Simulation summary

1. Ag5Se (Cmmm): r2SCAN meta-GGA plasma frequency 4.85 eV, RMS Fermi velocity 9.09 ×10⁵ m/s, ρλ 20.3 ×10⁻¹⁶ Ω m², lowest plasma frequency ω_p 4.27 eV, largest intraband plasma frequency 5.36 eV, figure of merit ρλ along the optimal transport axis 17.2 ×10⁻¹⁶ Ω m²